hydroxylated α-Al2O3(0001) surface with 15.3 bridging OH groups per nm², Cl atom (in Cl2OV; bonded to V; accepting an H bond from O; Cl-V 2.29 Å) of the adsorbed product of the step O-H* + VOCl3 → O-VOCl2* + HCl, coverage 0.73 per nm² by r2SCAN+rVV10 (remark: the product may have lower forms) → d(H···A) of the H-bond accepted from O 2.38 Å, height relative to the topmost heavy atom of the surface before adsorption 2.6 Å